r²SCAN run on Ru segregated at the Σ5 (210)[001] symmetric tilt grain boundary in bcc W, 0.90 nm² per solute atom (remark: this method missed its lab check) finished: solute segregation energy to the lowest-energy site from a substitutional site in bulk W (negative if bound) = -1.47 eV